First-principles data

Formula  System  Theory  Remark  Result
Be-doped InAlP<sub>2</sub> (P-4m2, 1.4×10²¹ cm⁻³, 12.5% of In sites substituted)  periodically doped ordered alloy, neutral impurities, r2SCAN cell parameters from before doping  r²SCAN  not checked against measurements  change from spin-orbit coupling in the Fermi level's depth in the band (undoped host with as many holes in rigid bands) 0.026 eV
2H-CdSe (P6₃mc) with Ga substituting for 2.78% of the Cd, 4.9×10²⁰ cm⁻³  neutral dopants in a periodic supercell, undoped r2SCAN+rVV10 lattice parameters  r²SCAN  not checked against measurements  change from spin-orbit coupling in the Fermi level's depth in the band (undoped host with as many electrons in rigid bands) 0.002 eV
CdTe (space group F-43m) doped with 2.3×10²⁰ cm⁻³ I occupying 1.56% of the Te sublattice  neutral dopants in a periodic supercell, undoped r2SCAN+rVV10 lattice parameters  r²SCAN  not checked against measurements  change from spin-orbit coupling in the Fermi level's depth in the band (undoped host with as many electrons in rigid bands) 0.012 eV
Cd-doped InAlP<sub>2</sub> (P-4m2, 6.25% of In sites substituted, 6.8×10²⁰ cm⁻³)  periodically doped ordered alloy, neutral impurities, r2SCAN cell parameters from before doping  r²SCAN  not checked against measurements  change from spin-orbit coupling in the Fermi level's depth in the band (undoped host with as many holes in rigid bands) 0.025 eV
chlorine-doped cubic SrTiO<sub>3</sub> (space group Pm-3m), 1.23% O-site substitution, 6.2×10²⁰ cm⁻³  neutral dopants on a regular lattice, r2SCAN cell of the dopant-free crystal  r²SCAN  not checked against measurements; forms that distort the whole host were lower  change from spin-orbit coupling in the Fermi level's depth in the band (undoped host with as many electrons in rigid bands) 0.009 eV